Computed values

r²SCAN with HSE06 band edges gives a missing oxygen atom in BaIn2O4 (space group P2_1/m, #11) (Wyck. 2e, frac. coords 0.64 0.25 0.07, defect's lowest-energy growth limit) (remark: further charges may be stable) a formation energy with Fermi level at valence band top (charge +2) of -4.12 eV, a formation energy with Fermi level at valence band top (charge +1) of -1.49 eV and a formation energy with Fermi level at valence band top (charge 0) of 1.32 eV.